First-principles data

## PrAg₂Ge₂ (space group I4/mmm)
r2SCAN results
volume-normalized absorption cross section of a small nanosphere in water (400–700 nm): 17 μm²/μm³
volume-normalized absorption cross section of a small nanosphere in water (700–1350 nm): 6.4 μm²/μm³